{"compound": "Sr and Hf co-doped wurtzite AlN (12.5% and 12.5% of cation sites, respectively)", "system": "zero stress, single Al36Sr6Hf6N48 SQS, monodomain state", "method": "LDA", "remark": "not checked against measurements", "C11 [GPa]": 277, "C12 [GPa]": 131, "C13 [GPa]": 113, "C33 [GPa]": 253, "C44 [GPa]": 78}